Calculated properties

[PBEsol] PbSnTa6 (space group Pm-3) (remark: doubtful: the cell and its end members may not have kept one structure): ΔE_mix vs. Pm-3n Ta3Sn and Pm-3n Ta3Pb = -0.031 meV per atom